* oxygen vacancy in amorphous InGaZnO₄, 168-atom supercell, sample 5, EF at the CBM, referenced to ½O₂: HSE06 (relaxed in HSE06) (remark: a learned potential made the glass; not checked against measurements) formation energy at the most stable site (charge 0) 2.71 eV